{"compound": "Mg3ZnSeSTe2", "space_group": "Pmm2", "system": "(1,1) superlattice", "method": "DFT-LDA", "me* [m_e]": 0.17}
{"compound": "ZrTiMn4", "space_group": "F-43m", "method": "mBEEF", "remark": "doubtful", "magnetic moment [μB per atom]": 0.61}
{"compound": "CoNi3Se2S2", "space_group": "Cmm2", "system": "1 + 1 superlattice", "method": "DFT (PBEsol)", "G_VRH [GPa]": 24.98, "Young's modulus (Voigt–Reuss–Hill average) [GPa]": 65.26, "max. Γ phonon freq. (computed cell) [cm-1]": 359.7, "Voigt-Reuss-Hill Poisson ratio ν_VRH": 0.306, "polycrystalline longitudinal sound velocity [km/s]": 3.971, "polycrystalline transverse sound velocity [km/s]": 2.098}
{"compound": "TaNbRu2Co2Al2", "space_group": "P-4m2", "system": "2 + 2 superlattice", "method": "DFT (r2SCAN)", "calculated bandgap [eV]": 0.00}
{"compound": "Cu2InAlS2TeSe", "space_group": "P1", "system": "1 + 1 superlattice", "method": "optB88-vdW", "hole effective mass mh* harmonically averaged over directions [m_e]": 0.318}
{"compound": "Al2SeSCl2", "space_group": "Pm", "method": "GW (G₀W₀@HSE06)", "median of the optical transition energies [eV]": 9.879}
{"compound": "Th2CuAgAsPO2", "space_group": "Pm", "system": "(2,2) superlattice", "method": "DFT (r2SCAN)", "volumetric mass density [g/cc]": 9.408, "mean nearest-neighbour distance [Å]": 2.461, "a-axis lattice constant [Å]": 7.938, "b lattice parameter [Å]": 3.964, "c lattice constant [Å]": 8.676, "β angle of the conventional unit cell [°]": 90.01}
{"compound": "Ca6SnGeO2", "space_group": "Pmma", "system": "(2,2) superlattice", "method": "DFT (r2SCAN)", "V/N [Å³ per atom]": 21.7}
{"compound": "L12 MnNi3", "space_group": "Pm-3m", "method": "PET-OMat-S (machine-learned potential)", "enthalpy of formation [eV atom⁻¹]": -0.13}
{"compound": "MgCo2Zn3SnSi", "space_group": "P3m1", "system": "(1,1) superlattice", "method": "DFT (r2SCAN)", "volumetric mass density [g/cc]": 6.793, "mean nearest-neighbour distance [Å]": 2.482, "a-axis lattice constant [Å]": 4.104, "c lattice constant [Å]": 8.128, "average distance from Si to its 3 nearest neighbors [Å]": 2.371, "average distance from Sn to its 3 nearest neighbors [Å]": 2.374}
{"compound": "Hf4Fe3Ir", "space_group": "P4/mmm", "method": "DFT (PBEsol)", "enthalpy of formation [eV atom⁻¹]": -0.51}
{"compound": "IrSnSe", "space_group": "P21/c", "method": "PET-OMat-S (machine-learned potential)", "bulk modulus [GPa]": 115}